Computed values

crystal; case; functional; remark; E_seg at the most stable site vs. the same site type in bulk RuAl (negative if bound) [eV]
P_Ru substitution at the Σ3 (112)[1-10] STGB in CsCl-type RuAl; 1.15 solute atoms per nm²; PBEsol; not checked against measurements; -0.97